Ta4W5 (P-3m1) by DFT-PBEsol => bulk modulus K 272 GPa
tetragonal Hg2PbGeP4 (I-4) by PET-OMat-S (machine-learned potential) => bulk modulus K 56 GPa